Simulation summary

We ran r²SCAN ΔSCF on r²SCAN+rVV10 geometries on an O atom (in C4H13N2OV; bonded to H and V; accepting 2 H bonds from O) of the adsorbed product of the step O-V(NMe2)3* + H2O → O-V(NMe2)2(OH)* + HNMe2 (earlier: V(NMe2)4 binds at O-H and loses NMe2 as HNMe2) on low-cristobalite SiO₂ (101) facet terminated by single silanols at 4.9/nm² (coverage 0.61 per nm²) (remark: its lab check passed, but had no case like this; the product may have lower forms) and found that its O 1s BE (vs. E_vac of the adsorbate-free surface, one-point calibration to experiment) is 537.82 eV, its O 1s binding energy shift relative to the substrate peak is -0.15 eV, its initial-state contribution to the O 1s core-level shift relative to the substrate peak is 0.22 eV and its core-hole screening contribution to the O 1s BE shift relative to the substrate signal is -0.37 eV.
When a surface O atom (bonded to 3 Zr, and to Ti of the adsorbate; 1.0 Å below the adsorbate-free surface's top heavy atom) beside the adsorbed product of the step O-H* + Ti(NMe2)4 → O-Ti(NMe2)3* + HNMe2 on hydroxylated m-ZrO₂(1̄11) slab with 4.5 bridge-bonded OH per nm² of surface (coverage 0.75 per nm²) is calculated with PBEsol ΔSCF on r²SCAN+rVV10 geometries (remark: its lab check passed, but had no case like this; the product may have lower forms), the O 1s BE (vs. E_vac of the adsorbate-free surface, one-point calibration to experiment) is 534.66 eV and the O 1s binding energy shift relative to the substrate peak is -0.17 eV.
We ran HSE06 ΔSCF on r²SCAN+rVV10 geometries on a surface O atom (bonded to 3 Zn; 2.7 Å below the adsorbate-free surface's top heavy atom) beside intact adsorbed SiMe3(NMe2) on wurtzite ZnO(101̄0) fluorinated to 11.9 F/nm² (coverage 0.75 per nm²) (remark: its lab check passed, but had no case like this; the surface is metastable, as it has a lower form; a bond of the surface opens) and found that its O 1s BE (vs. E_vac of the adsorbate-free surface, one-point calibration to experiment) is 536.57 eV and its O 1s binding energy shift relative to the substrate peak is -0.68 eV.
We ran PBEsol ΔSCF on r²SCAN+rVV10 geometries on a surface O atom (bonded to H and Al, and to Ti of the adsorbate; donating an H bond to O; level with the adsorbate-free surface's top heavy atom; one of 2 alike) beside intact adsorbed TiCl4 on (101̄0) surface of AlN with one OH group bound to each outermost aluminum atom and one hydrogen atom to each outermost nitrogen atom (coverage 1.08 per nm²) (remark: its lab check passed, but had no case like this; the surface is metastable, as it has a lower form) and found that its O 1s BE (vs. E_vac of the adsorbate-free surface, one-point calibration to experiment) is 536.80 eV.
When a surface O atom (bonded to H and 2 Ta, and to Zr of the adsorbate; donating an H bond to N; 1.7 Å below the adsorbate-free surface's top heavy atom) beside the adsorbed product of the step O-H* + Zr(NMe2)4 → O-Zr(NMe2)3* + HNMe2 on amorphous Ta₂O₅ with a surface OH density of 4.7 nm⁻² (coverage 0.79 per nm²) is calculated with r²SCAN ΔSCF on r²SCAN+rVV10 geometries (remark: its lab check passed, but had no case like this; one small patch, and a learned potential made the glass; the surface is metastable, as it has a lower form; the product may have lower forms), the O 1s BE (vs. E_vac of the adsorbate-free surface, one-point calibration to experiment) is 536.66 eV, the O 1s binding energy shift relative to the substrate peak is 1.43 eV, the initial-state contribution to the O 1s core-level shift relative to the substrate peak is 0.63 eV and the core-hole screening contribution to the O 1s BE shift relative to the substrate signal is 0.80 eV.
We ran r²SCAN ΔSCF on r²SCAN+rVV10 geometries on a surface O atom (bonded to H and 2 Al, and to Al of the adsorbate; donating an H bond to O; 0.2 Å above the adsorbate-free surface's top heavy atom) beside the adsorbed product of the step O-H* + AlMe3 → O-AlMe2* + CH4 on α-Al₂O₃ (0001) (hydroxylated, bridging OH: 15.3 nm⁻²) (coverage 0.73 per nm²) (remark: its lab check passed, but had no case like this; the product may have lower forms) and found that its O 1s BE (vs. E_vac of the adsorbate-free surface, one-point calibration to experiment) is 536.73 eV, its O 1s binding energy shift relative to the substrate peak is 2.49 eV, its initial-state contribution to the O 1s core-level shift relative to the substrate peak is 1.85 eV and its core-hole screening contribution to the O 1s BE shift relative to the substrate signal is 0.64 eV.
We ran RPBE ΔSCF on r²SCAN+rVV10 geometries on an O atom (bonded to C and Si, and to Ru of the surface; one of 2 alike) of intact adsorbed Si(nPr)(OMe)3 on uncovered (0001) face of ruthenium (coverage 0.63 per nm²) (remark: its lab check passed, but had no case like this) and found that its O 1s BE (vs. EF, one-point calibration to experiment) is 532.85 eV.
When a surface O atom (bonded to 2 Hf; accepting an H bond from N; 0.6 Å below the adsorbate-free surface's top heavy atom) beside reacted Zr(NMe2)4 (turned into C8H26N4Zr (with H2 from the slab, on O)) on hydroxylated m-HfO₂(001) slab with 7.6 bridge-bonded OH per nm² of surface (coverage 0.95 per nm²) is calculated with HSE06 ΔSCF on r²SCAN+rVV10 geometries (remark: its lab check passed, but had no case like this; other products may be lower), the O 1s BE (vs. E_vac of the adsorbate-free surface, one-point calibration to experiment) is 534.50 eV and the O 1s binding energy shift relative to the substrate peak is -0.81 eV.
We ran PBEsol ΔSCF on r²SCAN+rVV10 geometries on an O atom (in HO2; bonded to O, and to Si of the surface) of reacted O2 (turned into HO2 (with H from the slab, on Si)) on β-Si3N4(0001) with 6.0 Si-H and 6.0 NH per nm² (coverage 0.67 per nm²) (remark: its lab check passed, but had no case like this; other products may be lower; less sure, as electrons probably drifted into a level that the hole pulls down) and found that its O 1s BE (vs. E_vac of the adsorbate-free surface, one-point calibration to experiment) is 537.32 eV.
We ran r²SCAN ΔSCF on r²SCAN+rVV10 geometries on a surface O atom (bonded to 2 Ga, and to Si of the adsorbate; 0.2 Å above the adsorbate-free surface's top heavy atom) beside reacted SiMe2(NMe2)2 (split into C4H12NSi (on Ga and O) and C2H6N (on Ga)) on bare β-Ga₂O₃ (010) surface (coverage 0.73 per nm²) (remark: its lab check passed, but had no case like this; the surface is metastable, as it has a lower form; other products may be lower) and found that its O 1s BE (vs. E_vac of the adsorbate-free surface, one-point calibration to experiment) is 537.55 eV, its O 1s binding energy shift relative to the substrate peak is 1.21 eV, its initial-state contribution to the O 1s core-level shift relative to the substrate peak is 1.06 eV and its core-hole screening contribution to the O 1s BE shift relative to the substrate signal is 0.15 eV.
We ran LAK ΔSCF on r²SCAN geometries on an O atom (bonded to 1 Zr at 2.02 Å and 3 Ti at 2.07 to 2.12 Å; 2.9 Å from the defect's centre; 1.1 Å outside the electrode's outer plane that the polarization points towards) at Cl on O's site (1.6 Å into the orthorhombic Hf0.5Zr0.5O2 from the electrode's outer plane that the polarization points towards) in a stack of TiN(111)/orthorhombic Hf₀.₅Zr₀.₅O₂/TiN(111) stack (remark: atoms' shifts narrowly missed their lab check; one small model of the interface; includes a wider rearrangement of the stack; atoms move off their sites; the stack's own moments are left out; the oxide's binding energies are probably too high) and found that its Fermi-level-referenced O 1s binding energy (calibrated with one measured line) is 531.30 eV.
We ran PBEsol ΔSCF on r²SCAN+rVV10 geometries on a surface O atom (bonded to Ga and In, and to Ta of the adsorbate; 0.4 Å below the adsorbate-free surface's top heavy atom) beside the adsorbed product of the step O-H* + Ta(NtBu)(NEt2)3 → O-Ta(NtBu)(NEt2)2* + HNEt2 on amorphous InGaZnO₄ with a surface OH density of 6.9 nm⁻² (coverage 0.86 per nm²) (remark: its lab check passed, but had no case like this; one small patch, and a learned potential made the glass; the surface is metastable, as it has a lower form; the product may have lower forms) and found that its O 1s BE (vs. E_vac of the adsorbate-free surface, one-point calibration to experiment) is 534.98 eV and its O 1s binding energy shift relative to the substrate peak is 0.33 eV.
When an O atom (bonded to C and P; one of 3 alike) of intact adsorbed PO(OMe)3 on uncovered (111) face of copper (coverage 1.14 per nm²) is calculated with r²SCAN ΔSCF on r²SCAN+rVV10 geometries (remark: its lab check passed, but had no case like this; the hole is probably overscreened in this small cell; a charge-transfer final state, so the main line may lie higher), the O 1s BE (vs. EF, one-point calibration to experiment) is 534.33 eV.
When a surface O atom (bonded to Si, and to Si of the adsorbate; level with the adsorbate-free surface's top heavy atom; one of 2 alike) beside the adsorbed product of the step O-H* + O-Si(SiCl3)Cl2* → (O)2Si(SiCl3)Cl* + HCl (earlier: Si2Cl6 binds at O-H and loses Cl as HCl; SiCl3 = trichlorosilyl) on dimerized Si(100) (2×1) fully covered by OH/H pairs, one per dimer, with the OH groups in line along one side of the row (coverage 0.85 per nm²) is calculated with PBEsol ΔSCF on r²SCAN+rVV10 geometries (remark: its lab check passed, but had no case like this; the surface is metastable, as it has a lower form; the product may have lower forms), the O 1s BE (vs. E_vac of the adsorbate-free surface, one-point calibration to experiment) is 536.15 eV.
We ran r²SCAN ΔSCF on r²SCAN+rVV10 geometries on a surface O atom (bonded to O and 3 La; 1.4 Å below the adsorbate-free surface's top heavy atom) beside reacted SF6 (split into F4S (on La) and 2 × F (on La)) on bare (0001)-oriented slab of hexagonal La₂O₃ (coverage 0.83 per nm²) (remark: its lab check passed, but had no case like this; other products may be lower; a little less sure, as it converged slowly) and found that its O 1s BE (vs. E_vac of the adsorbate-free surface, one-point calibration to experiment) is 536.16 eV.
When a surface O atom (bonded to H and 2 Ti; 1.3 Å below the adsorbate-free surface's top heavy atom) beside intact adsorbed Si(nPr)Cl3 on (001)-oriented anatase TiO₂ after surface hydroxylation (4.7 × 10¹⁴ terminal OH groups/cm²) (coverage 0.78 per nm²) is calculated with HSE06 ΔSCF on r²SCAN+rVV10 geometries (remark: its lab check passed, but had no case like this; the real surface's full reconstruction is left out), the O 1s BE (vs. E_vac of the adsorbate-free surface, one-point calibration to experiment) is 537.03 eV and the O 1s binding energy shift relative to the substrate peak is 1.27 eV.